Calculated properties

## Sc6InS3 [P21/m], (10-2) surface
r²SCAN results
work function: 3.61 eV

## In8NiY2(1 1 3) [P4/mmm, No. 123], no spin
r²SCAN results
work function: 4.07 eV